Calculated properties

With r²SCAN, we obtain for Bi on the Te site (next to 4 Cd) in tetragonal Zn2Cd2SeTe3 (No. 115) (substitution level 1/12) a theoretical HOMO-LUMO gap of 0.000 eV.

Calculations on a 2D slab of rhombohedral GeSbTe3 (No. 160) (3-layer-thick film) with r2SCAN+rVV10 yield a nearest-neighbor distance averaged over all atoms of 2.920 Å, a geometric thickness (center to center of the outermost atoms) of 28.25 Å and an average interlayer spacing of 10.48 Å.